{"compound": "MgGa2Te4", "space_group": "R-3m", "system": "neutral Mg-on-Te antisite (4-fold site), 28-atom cell, from the pure elements", "method": "HSE06+D3(BJ)", "remark": "doubtful: it includes the strain energy of another functional's geometry", "formation enthalpy [eV]": 2.58}
{"compound": "ordered BiSbS0.5Te2.5", "space_group": "Cm", "system": "neutral S-on-Sb antisite defect (site 2 of 2), pure-element reservoirs, 30-atom supercell", "method": "r2SCAN+D3(BJ)", "formation enthalpy [eV]": 1.57}
{"compound": "BaCu2In", "space_group": "R-3m", "system": "neutral Cu vacancy, 32-atom cell, from the pure elements", "method": "PBEsol", "formation enthalpy [eV]": 0.34}
{"compound": "In2AlBSb4", "space_group": "P1", "system": "neutral In-on-Al antisite, 32-atom cell, from the pure elements", "method": "SevenNet-l3i5 (machine-learned potential)", "formation enthalpy [eV]": 0.10}
{"compound": "Au6Cu", "space_group": "P4/mmm", "system": "neutral Au vacancy (8-fold site), 28-atom cell, Cu-rich", "method": "PET-OMat-S (machine-learned potential)", "formation enthalpy [eV]": 0.88}
{"compound": "Zr5Ge3", "space_group": "Fmmm", "system": "neutral Zr vacancy (site 1 of 3), in the germanium-rich limit, using a cell of 32 atoms", "method": "r2SCAN", "formation enthalpy [eV]": 0.87}
{"compound": "NiMoSrP2", "space_group": "I-4m2", "system": "neutral P vacancy, pure-element reservoirs, 25-atom supercell", "method": "r2SCAN+rVV10+SOC", "remark": "doubtful: it includes the strain energy of another functional's geometry", "formation enthalpy [eV]": 4.03}
{"compound": "SnZrScC", "space_group": "P-6m2", "system": "neutral Sn self-interstitial, pure-element reservoirs, 32-atom supercell", "method": "LDA", "remark": "doubtful: it includes the strain energy of another functional's geometry", "formation enthalpy [eV]": 2.71}
{"compound": "SnGa3Ir4Ca2", "space_group": "P-4m2", "system": "neutral Sn-on-Ir antisite defect (site 2 of 3), pure-element reservoirs, 30-atom supercell", "method": "TPSS", "remark": "doubtful: it includes the strain energy of another functional's geometry", "formation enthalpy [eV]": 1.01}
{"compound": "Ir2FeMg", "space_group": "Fm-3m", "system": "neutral Ir-on-Mg antisite defect, pure-element reservoirs, 32-atom supercell", "method": "r2SCAN", "formation enthalpy [eV]": 1.65}
{"compound": "Ga5InSr5", "space_group": "P-6m2", "system": "neutral Sr vacancy (14-fold site), pure-element reservoirs, 33-atom supercell", "method": "HSE06", "remark": "doubtful: it includes the strain energy of another functional's geometry", "formation enthalpy [eV]": 1.13}
{"compound": "CdSnGe2O7", "space_group": "Imma", "system": "neutral O vacancy (site 1 of 4), 44-atom cell, from the pure elements", "method": "AM05", "remark": "doubtful: it includes the strain energy of another functional's geometry", "formation enthalpy [eV]": 3.22}
{"compound": "Sc6Ge2PS3", "space_group": "C2/m", "system": "neutral Ge vacancy, 36-atom cell, from the pure elements", "method": "HSE06", "remark": "doubtful: it includes the strain energy of another functional's geometry", "formation enthalpy [eV]": 2.18}
{"compound": "Ga4In3P4As3", "space_group": "R3m", "system": "neutral P vacancy (next to 3 Ga and 1 In), pure-element reservoirs, 42-atom supercell", "method": "r2SCAN", "remark": "doubtful", "formation enthalpy [eV]": 3.29}
{"compound": "Ni4TiHf2Ge4", "space_group": "Immm", "system": "neutral Hf vacancy, pure-element reservoirs, 33-atom supercell", "method": "optB88-vdW", "remark": "doubtful: it includes the strain energy of another functional's geometry", "formation enthalpy [eV]": 3.27}
{"compound": "Ru6WV", "space_group": "P-6m2", "system": "neutral vanadium-on-Ru antisite defect (site 1 of 2), pure-element reservoirs, 24-atom supercell", "method": "PBEsol", "formation enthalpy [eV]": -0.17}
{"compound": "ordered Zr0.875Ti0.125N", "space_group": "P4/mmm", "system": "neutral N vacancy (site 4 of 4), pure-element reservoirs, 32-atom supercell", "method": "PBEsol", "formation enthalpy [eV]": 3.60}
{"compound": "ZnSnSe2", "space_group": "Pmmn", "system": "neutral Zn vacancy, pure-element reservoirs, 32-atom supercell", "method": "PBEsol", "formation enthalpy [eV]": 0.77}
{"compound": "PdMnO4", "space_group": "P2_1/c", "system": "neutral O vacancy (next to 2 Mn and 1 Pd), pure-element reservoirs, 36-atom supercell", "method": "PBEsol", "remark": "doubtful: it relaxed to a cell whose proportions differ from the given one's by over 8%", "formation enthalpy [eV]": 2.14}
{"compound": "Rh2LaP2", "space_group": "P3_221", "system": "neutral P self-interstitial, pure-element reservoirs, 30-atom supercell", "method": "SevenNet-0 (machine-learned potential)", "formation enthalpy [eV]": 1.06}
{"compound": "Al2LaSi2", "space_group": "I4/mmm", "system": "neutral La vacancy, pure-element reservoirs, 45-atom supercell", "method": "r2SCAN", "formation enthalpy [eV]": 2.70}
{"compound": "ZrHf3CN3", "space_group": "Pm-3m", "system": "neutral O at an interstitial site, pure-element reservoirs, 32-atom supercell", "method": "PBEsol", "formation enthalpy [eV]": 0.04}
{"compound": "GaTiSr2O6", "space_group": "Fm-3m", "system": "neutral Sr vacancy, pure-element reservoirs, 30-atom supercell", "method": "PBEsol", "formation enthalpy [eV]": 9.45}
{"compound": "AlPd2ScSr", "space_group": "I-4m2", "system": "neutral O at an interstitial site, pure-element reservoirs, 25-atom supercell", "method": "HSE06", "remark": "doubtful: it includes the strain energy of another functional's geometry", "formation enthalpy [eV]": -3.76}